DFT results

β-Si3N4(0001) surface with 6.0 OH and 6.0 NH groups per nm², surface N atom (bonded to H and 2 Si; accepting an H bond from O, donating an H bond to O; 1.4 Å below the surface's top heavy atom; one of 9 alike) by r²SCAN on r²SCAN+rVV10 geometries (remark: the surface is metastable, as it has a lower form) => Bader effective charge of nitrogen in the ground state -1.98 e, atoms-in-molecules (AIM) charge on N with the core vacancy present and its charge counted -1.58 e